r2SCAN predicts that N replacing O paired with Ge replacing Si in α-quartz silica (P3$_{2}$21) (charge +1, C1 symmetry, atom: the defect's N, with 1 Si and 1 Ge as neighbours) has a single-atom (Einstein) wavenumber (stiffest axis, with all other atoms held) of 780 cm-1, a single-atom (Einstein) wavenumber (middle axis, with all other atoms held) of 337 cm-1 and a single-atom (Einstein) wavenumber (softest axis, with all other atoms held) of 274 cm-1. r2SCAN predicts that P replacing Si paired with O replacing N in β-silicon nitride (P6$_{3}$/m) (charge -2, C1 symmetry, atom: the defect's O, with 2 Si as neighbours) has a single-atom (Einstein) wavenumber (stiffest axis, with all other atoms held) of 902 cm-1, a single-atom (Einstein) wavenumber (middle axis, with all other atoms held) of 524 cm-1 and a single-atom (Einstein) wavenumber (softest axis, with all other atoms held) of 352 cm-1. r2SCAN gives Zn replacing Ga paired with O replacing P in zinc blende gallium phosphide (charge 0, C3v symmetry, atom: the defect's O, with 3 Ga as neighbours) a single-atom (Einstein) wavenumber (stiffest axis, with all other atoms held) of 398 cm-1, a single-atom (Einstein) wavenumber (middle axis, with all other atoms held) of 397 cm-1 and a single-atom (Einstein) wavenumber (softest axis, with all other atoms held) of 261 cm-1. RPBE at r2SCAN's lattice predicts that F on O's site in α-Al2O3 (R-3c) (charge +1, C2 symmetry, atom: the defect's F, with 4 Al as neighbours) has a single-atom (Einstein) wavenumber (stiffest axis, with all other atoms held) of 418 cm-1. r2SCAN predicts that Si replacing Ga paired with Si replacing Ga in monoclinic IGZO (InGaZnO$_{4}$) (P2/m) (Ga and Zn ordered in rows, charge +2, Ci but nearly C2h symmetry, atom: one of the defect's two Si, with 4 O as neighbours) has a single-atom (Einstein) wavenumber (stiffest axis, with all other atoms held) of 669 cm-1, a single-atom (Einstein) wavenumber (middle axis, with all other atoms held) of 634 cm-1 and a single-atom (Einstein) wavenumber (softest axis, with all other atoms held) of 574 cm-1. RPBE at r2SCAN's lattice predicts that an O interstitial paired with Ti replacing Si in 4H-silicon carbide (P6$_{3}$mc) (4H polytype, charge -2, Cs symmetry, atom: the defect's O, with 3 Si and 1 Ti as neighbours) has a single-atom (Einstein) wavenumber (stiffest axis, with all other atoms held) of 658 cm-1. r2SCAN predicts that a N interstitial in monoclinic hafnia (P2$_{1}$/c) (charge -1, at a 3-fold site of O, C1 symmetry, atom: the defect's N, with 1 O and 3 Hf as neighbours) (remark: the structure may be metastable in r2SCAN) has a single-atom (Einstein) wavenumber (stiffest axis, with all other atoms held) of 695 cm-1, a single-atom (Einstein) wavenumber (middle axis, with all other atoms held) of 660 cm-1 and a single-atom (Einstein) wavenumber (softest axis, with all other atoms held) of 506 cm-1. r2SCAN gives a F interstitial paired with substitutional Zn in diamond cubic silicon (charge -1, C1 symmetry, atom: the defect's F, with 1 Si and 1 Zn as neighbours) a single-atom (Einstein) wavenumber (stiffest axis, with all other atoms held) of 675 cm-1, a single-atom (Einstein) wavenumber (middle axis, with all other atoms held) of 133 cm-1 and a single-atom (Einstein) wavenumber (softest axis, with all other atoms held) of 96 cm-1. RPBE at r2SCAN's lattice predicts that an O self-interstitial paired with Zr replacing Ga in beta-gallium(III) oxide (C2/m) (charge +1, at a 6-fold site of Ga and a 3-fold site of O, C1 symmetry, atom: the defect's O, with 1 O, 1 Ga and 1 Zr as neighbours) (remark: the structure may be metastable in r2SCAN) has a single-atom (Einstein) wavenumber (stiffest axis, with all other atoms held, 80-site cell, one k-point) of 521 cm-1. r2SCAN predicts that As on C's site next to N on C's site in C (Fd-3m) (charge 0, Cs symmetry, atom: the defect's N, with 2 C and 1 As as neighbours) (remark: further local modes may be missing) has a single-atom (Einstein) wavenumber (stiffest axis, with all other atoms held) of 1161 cm-1, a single-atom (Einstein) wavenumber (middle axis, with all other atoms held) of 1112 cm-1 and a single-atom (Einstein) wavenumber (softest axis, with all other atoms held) of 568 cm-1. r2SCAN gives Al on Y's site next to a vacancy of Y in cubic Y2O3 (Ia-3) (charge -3, C1 symmetry, atom: the defect's Al, with 4 O as neighbours) a single-atom (Einstein) wavenumber (stiffest axis, with all other atoms held) of 514 cm-1, a single-atom (Einstein) wavenumber (middle axis, with all other atoms held) of 449 cm-1 and a single-atom (Einstein) wavenumber (softest axis, with all other atoms held) of 390 cm-1. r2SCAN predicts that a H interstitial paired with N replacing O in bixbyite indium(III) oxide (Ia$\bar{3}$) (charge 0, C1 symmetry, atom: the defect's N, with 1 H and 4 In as neighbours) has a single-atom (Einstein) wavenumber (stiffest axis, with all other atoms held) of 914 cm-1, a single-atom (Einstein) wavenumber (middle axis, with all other atoms held) of 570 cm-1 and a single-atom (Einstein) wavenumber (softest axis, with all other atoms held) of 439 cm-1. r2SCAN gives a H interstitial paired with Si replacing B in hexagonal boron nitride (at the measured lattice, charge 0, C3v symmetry, atom: the defect's H, with 1 Si as neighbours) a single-atom (Einstein) wavenumber (stiffest axis, with all other atoms held) of 2501 cm-1, a single-atom (Einstein) wavenumber (middle axis, with all other atoms held) of 790 cm-1 and a single-atom (Einstein) wavenumber (softest axis, with all other atoms held) of 786 cm-1. r2SCAN gives C on O's site next to Mg on Hf's site in HfZrO4 (Pc) (polar orthorhombic phase, Hf and Zr in alternate (001) planes, charge +2, at a 3-fold site of O, C1 symmetry, atom: the defect's C, with 2 O, 1 Mg and 1 Hf as neighbours) a single-atom (Einstein) wavenumber (stiffest axis, with all other atoms held) of 1084 cm-1, a single-atom (Einstein) wavenumber (middle axis, with all other atoms held) of 984 cm-1 and a single-atom (Einstein) wavenumber (softest axis, with all other atoms held) of 523 cm-1. r2SCAN predicts that a H interstitial paired with a H interstitial in wurtzite gallium nitride (charge 0, C3v symmetry, atom: the other of the defect's two H, with 1 H as neighbours) has a single-atom (Einstein) wavenumber (stiffest axis, with all other atoms held) of 3221 cm-1, a single-atom (Einstein) wavenumber (middle axis, with all other atoms held) of 713 cm-1 and a single-atom (Einstein) wavenumber (softest axis, with all other atoms held) of 708 cm-1. HSE06 at r2SCAN's lattice gives an O monovacancy paired with F replacing O in sinoite (disilicon dinitride oxide) (charge +1, C1 but nearly Cs symmetry, atom: the defect's F, with 2 Si as neighbours) a single-atom (Einstein) wavenumber (stiffest axis, with all other atoms held) of 453 cm-1. r2SCAN predicts that a H interstitial paired with an O monovacancy in zircon (ZrSiO$_{4}$) (charge -1, C1 symmetry, atom: the defect's H, with 2 Zr, 3 O and 1 Si as neighbours) has a single-atom (Einstein) wavenumber (stiffest axis, with all other atoms held) of 1469 cm-1, a single-atom (Einstein) wavenumber (middle axis, with all other atoms held) of 1050 cm-1 and a single-atom (Einstein) wavenumber (softest axis, with all other atoms held) of 904 cm-1.